tetragonal CoFeNi$_{2}$ in P4mm by PBE -> magnetic moment 1.37 μ_B/atom
Cu5NiSn2 in Amm2, at 5 GPa by PBEsol -> longest Cu bond length in the first coordination shell 2.867 Å, volume strain ε$_{V}$ -3.299 %
Sr2HfGeO6 in Fm-3m by PBE+U (remark: doubtful) -> hole effective mass (harmonic mean over directions) 1.152 m₀
AlGa3O6 in Cm by MACE-MPA-0 (machine-learned potential) -> cell volume per atom 10.7 Å³ per atom
In$_2$GaAlP$_4$ in Cm, -2% biaxial strain parallel to (001) by GFN1-xTB (tight binding) -> energy difference ΔE with respect to the unstrained lattice 6.774 meV/atom, average of the two in-plane principal stresses (tension taken as positive) -2.324 GPa
monoclinic Ge$_{2}$HfO$_{8}$Zr in P2, +0.5% (100) biaxial strain by r2SCAN -> longest Hf bond length in the first coordination shell 2.079 Å, strain along the (100) plane normal -0.582 %
InGaAsP in Cm, -2% biaxial strain in the (010) plane by PBEsol (remark: doubtful: the gap is so narrow that the bands may be inverted) -> hole effective mass (harmonic mean over directions) 0.089 m₀
CuAu-ordered silver indium selenide by PBEsol -> formation energy -0.36 eV atom⁻¹ [experiment: AgInSe2 (I-42d): formation enthalpy = -241.8 kJ/mol]